Calculated properties

r²SCAN+rVV10 run on atomic F adsorbed on α-cristobalite SiO2(101) with 2.4 OSiMe3 and 2.4 OH per nm², coverage 0.61 per nm², reacted: on 1 Si, CH3 came loose from the slab, and in the surface 1 Si-C bond opened (remark: not checked against measurements; one of several forms of this termination; other products may be lower) finished: ΔE_ads, reactive, from the gas phase (exothermic < 0) = -3.54 eV